First-principles data

r2SCAN with HSE06 band edges gives the V(Sc) defect in ZnSc₂O₄ [No. 227] (in the growth that favours it most) a formation energy for EF in the middle of the band gap of 2.54 eV.
r2SCAN+rVV10 with HSE06 band edges gives the P(N) defect in C₁₀H₈N₆Se₂Zn [No. 64] (site 16g at 0.17 0.06 0.15, in equilibrium with the phases into which the crystal would decompose) a formation energy for EF in the middle of the band gap of 2.58 eV.
r2SCAN+rVV10 with HSE06 band edges gives interstitial O in ilmenite-type TiSnO3 [R-3] (in the growth that favours it most) (remark: further charges may be stable) a formation energy for EF in the middle of the band gap of 1.73 eV.
r2SCAN with HSE06 band edges predicts that Br on Te's site in Sr2TeF2 [I4/mmm] (in the growth that favours it most) has a formation energy for EF in the middle of the band gap of -0.53 eV.
r2SCAN with HSE06 band edges predicts that the V(Ba) defect in barium metatantalate (BaTa₂O₆) [No. 162] (in the growth that favours it most) has a formation energy for EF in the middle of the band gap of 1.06 eV.
r2SCAN with HSE06 band edges gives Hg vacancy in Cu6Hg3As4S12 [R3] (in the growth that favours it most) a formation energy for EF in the middle of the band gap of 0.11 eV.
r2SCAN with HSE06 band edges predicts that O on P's site in Be2Sn2As3P [C2] (in the growth that favours it most) (remark: further charges may be stable) has a formation energy for EF in the middle of the band gap of 3.07 eV.
r2SCAN with HSE06 band edges predicts that the B(Sn) defect in cubic magnesium stannide (in the growth that favours it most) has a formation energy for EF in the middle of the band gap of 1.67 eV.
r2SCAN with HSE06 band edges predicts that the Cuᵢ defect in sulvanite Cu₃VS₄ (in the growth that favours it most) has a formation energy for EF in the middle of the band gap of 0.74 eV.
r2SCAN with HSE06 band edges predicts that K vacancy in KCuZrSe3 [Cmcm] (in the growth that favours it most) has a formation energy for EF in the middle of the band gap of -0.39 eV.
r2SCAN+rVV10 with HSE06 band edges gives the F(Te) defect in Zn₃BeTe₄ [No. 215] (in the growth that favours it most) a formation energy for EF in the middle of the band gap of 2.73 eV.
r2SCAN with HSE06 band edges predicts that the V(Ag) defect in Ag₂BeSiSe₄ [No. 82] (site 2c at 0 0.5 0.25, in the growth that favours it most) has a formation energy for EF in the middle of the band gap of -0.22 eV.